Computed values

crystal, system, theory, remark, E_seg relative to a substitutional site in bulk MoSi2 (negative if bound) [eV]
P on the Si site at the (114)[1-10] symmetric tilt grain boundary in C11b MoSi2, "X_Si substitutional at the GB, distance to GB plane 0.7 Å, one X atom per 0.81 nm²", r²SCAN, not checked against measurements, -0.27